DFT results

r2SCAN predicts that Fe on Pt's site at the coherent twin boundary on (111) in Pt (space group Fm-3m) has an iron Bader net charge at the nearest site to the fault plane of 1.06 e, a nearest-neighbour distance of Fe at the site closest to the fault plane of 2.744 Å, a QTAIM charge of Fe at a site remote from the fault of 1.06 e, a shortest interatomic distance to Fe at a site far from the fault of 2.732 Å and a V_rel (far from the fault) of -2.2 Å³. r2SCAN predicts that C-site Fe (FeC) in Ti2CN (space group No. 141) (alloy with an ordered atomic arrangement) has a net Bader charge of iron of -1.20 e, a magnetic moment on the Fe atom of 0 μB, a defect relaxation volume of 7.4 Å³ and a shortest Fe-Ti interatomic distance of 2.22 Å. r2SCAN predicts that Si-site Fe (FeSi) in WSi2 (space group No. 139) has a net Bader charge of iron of 0.33 e, a magnetic moment on the Fe atom of 3.10 μB, a defect relaxation volume of 2.0 Å³, a shortest Fe-Si interatomic distance of 2.53 Å and a shortest Fe-W interatomic distance of 2.66 Å. r2SCAN gives Fe_i diffusion in ZrN (space group No. 225) a Bader charge on Fe in the most stable configuration of 0.17 e, a m_Fe, lowest-energy state of 0 μB, a relaxation volume Ω_rel of the lowest-energy state of 15.4 Å³, a nearest iron-nitrogen separation in the lowest-energy state of 1.93 Å and a nearest iron-zirconium separation in the lowest-energy state of 2.03 Å. r2SCAN predicts that Fe_i diffusion in TiTaN2 (space group No. 141) (alloy with an ordered atomic arrangement) has a Bader charge on Fe in the most stable configuration of 0.19 e, a m_Fe, lowest-energy state of 0 μB, a relaxation volume Ω_rel of the lowest-energy state of 16.2 Å³, a nearest iron-nitrogen separation in the lowest-energy state of 1.86 Å and a nearest iron-titanium separation in the lowest-energy state of 1.94 Å.